Simulation summary

monoclinic Cu(O2)F2 (#12) | r2SCAN+rVV10 | volume: 13 A^3/atom
tetragonal RaLa2MnS5 (#140) | r2SCAN+rVV10 | volume: 25 A^3/atom